{"compound": "B2 Ge2 O8 Sr1", "space_group": "Pnma", "method": "r²SCAN", "one-dimensional r.m.s. amplitude of vibration of strontium atoms at 298 K [Å]": 0.083, "one-dimensional r.m.s. amplitude of vibration of germanium atoms at 298 K [Å]": 0.063, "one-dimensional r.m.s. amplitude of vibration of boron atoms at 298 K [Å]": 0.073, "one-dimensional r.m.s. amplitude of vibration of oxygen atoms at 298 K [Å]": 0.092}
{"compound": "BaYCuSeS2", "space_group": "Cmcm", "method": "r2SCAN + SOC", "σa/τ (undoped, 900 K) [×10¹⁸ per Ω m s]": 0.0029, "intrinsic electrical conductivity in the b direction divided by the relaxation time at 900 K [×10¹⁸ per Ω m s]": 0.00080, "intrinsic c-axis conductivity per unit relaxation time (σc/τ) at T = 900 K [×10¹⁸ per Ω m s]": 0.0013}
{"compound": "Te3 Tl2", "space_group": "C2/c", "method": "HSE06 + SOC", "intrinsic electrical conductivity divided by the relaxation time at 600 K [×10¹⁸ per Ω m s]": 0.0099, "intrinsic electrical conductivity divided by the relaxation time at 900 K [×10¹⁸ per Ω m s]": 0.19}
{"compound": "As1 In4 P3", "space_group": "P-43m", "method": "r2SCAN+rVV10", "average linear thermal expansion coefficient at 300 K [ppm/K]": 4.6, "average linear CTE (300–1000 K) [ppm/K]": 5.2, "full-QHA average linear expansion coefficient α at 300 K [ppm/K]": 4.7, "Gruneisen constant at 300 K": 0.64, "thermal pressure coefficient γV at 300 K [MPa/K]": 0.93, "zero-point lattice expansion ΔV/V [% of volume]": 0.36}
{"compound": "Li1 O6 Os1 Sr3", "space_group": "R-3c", "method": "r²SCAN", "max. phonon frequency [1/cm]": 706, "mean vibrational frequency [1/cm]": 295, "Debye characteristic temperature from the first moment of the phonon spectrum [K]": 565, "width of the largest phonon bandgap [1/cm]": 95, "energy of zero-point lattice vibrations [meV/atom]": 54.8, "isochoric specific heat capacity (298 K) [J/(g K)]": 0.407}
{"compound": "AgScCr2O8·2H2O", "space_group": "P-1", "method": "r²SCAN", "remark": "without LO-TO splitting", "ω_max(Γ) [1/cm]": 3465}
{"compound": "Hg1 Mg2 S4 Zn1", "space_group": "I-42m", "method": "r²SCAN", "refractive index for light polarized perpendicular to the c axis": 2.280, "index of refraction for c-polarized light": 2.202}
{"compound": "Ag3SiF7", "space_group": "Cm", "system": "holes", "method": "HSE06 + SOC", "remark": "The holes are so heavy that they may hop rather than move in bands, which the calculation assumes", "thermopower S with 1e+18 carriers/cm³ at 300 K [μV K⁻¹]": 729, "thermopower S with 1e+19 carriers/cm³ at 300 K [μV K⁻¹]": 531, "thermopower S with 1e+20 carriers/cm³ at 300 K [μV K⁻¹]": 334, "thermopower S with 1e+21 carriers/cm³ at 300 K [μV K⁻¹]": 152}
{"compound": "La2 O6 Rh1 Sc1", "space_group": "P21/c", "system": "hole-type charge carriers", "method": "HSE06 + SOC", "thermopower S with 1e+18 carriers/cm³ at 300 K [μV K⁻¹]": 665, "thermopower S with 1e+19 carriers/cm³ at 300 K [μV K⁻¹]": 468, "thermopower S with 1e+20 carriers/cm³ at 300 K [μV K⁻¹]": 276, "thermopower S with 1e+21 carriers/cm³ at 300 K [μV K⁻¹]": 122}
{"compound": "As2 Pd1", "space_group": "C2/c", "system": "T = 300 K", "method": "r²SCAN", "median group velocity of heat-carrying phonons along the direction of lowest thermal conductivity [km s⁻¹]": 1.5, "median τph (heat carriers, lowest-κ direction) [ps]": 98}
{"compound": "Al1 Cu1 Mg2 Se4", "space_group": "I-42m", "system": "T = 300 K", "method": "r²SCAN", "κph ∥ a [W m⁻¹ K⁻¹]": 5.4, "b-direction phonon thermal conductivity kph [W m⁻¹ K⁻¹]": 5.4, "κph ∥ c [W m⁻¹ K⁻¹]": 5.6}
{"compound": "O5 P1 Ta1", "space_group": "P4/n", "system": "n-type conduction", "method": "r2SCAN + SOC", "thermopower S with 1e+18 carriers/cm³ at 600 K [μV K⁻¹]": -771, "thermopower S with 1e+19 carriers/cm³ at 600 K [μV K⁻¹]": -573, "thermopower S with 1e+20 carriers/cm³ at 600 K [μV K⁻¹]": -377, "thermopower S with 1e+21 carriers/cm³ at 600 K [μV K⁻¹]": -194}
{"compound": "PbSe", "space_group": "P63mc", "system": "electrons", "method": "r2SCAN + SOC", "remark": "The undoped crystal's own electrons and holes change the coefficient by 10 μV/K or more up to 10¹⁹ per cm³ at 300 K, up to 10¹⁹ at 600 K and up to 10²⁰ at 900 K, and the second set's often at heavier doping and lower temperature too. Those values hang on the gap, and on giving electrons and holes the same relaxation time. r2SCAN usually makes a gap too narrow. HSE06 gives these bands a gap of 0.11 eV", "thermopower S with 1e+18 carriers/cm³ at 300 K [μV K⁻¹]": -40, "thermopower S with 1e+19 carriers/cm³ at 300 K [μV K⁻¹]": -218, "thermopower S with 1e+20 carriers/cm³ at 300 K [μV K⁻¹]": -100, "thermopower S with 1e+21 carriers/cm³ at 300 K [μV K⁻¹]": -27}
{"compound": "Ag1 Mg2 Sc2", "space_group": "I4/mmm", "method": "r²SCAN", "ħω_p [eV]": 4.1, "vF,rms [×10⁶ m/s]": 0.47, "total DOS at the Fermi level (both spins) [per eV per atom]": 0.64, "total e–ph coupling constant": 0.39, "transport electron-phonon coupling constant": 0.45, "phonon energy at which the cumulative transport electron-phonon coupling reaches half its total [meV]": 5.8}
{"compound": "cubic Ba2BiSbO6", "system": "n-type conduction", "method": "r2SCAN + SOC", "thermopower S with 1e+18 carriers/cm³ at 600 K [μV K⁻¹]": -580, "thermopower S with 1e+19 carriers/cm³ at 600 K [μV K⁻¹]": -383, "thermopower S with 1e+20 carriers/cm³ at 600 K [μV K⁻¹]": -197, "thermopower S with 1e+21 carriers/cm³ at 600 K [μV K⁻¹]": -69}
{"compound": "β-FeSO4", "method": "r2SCAN+U", "remark": "without LO-TO splitting", "ω_max(Γ) [1/cm]": 1209}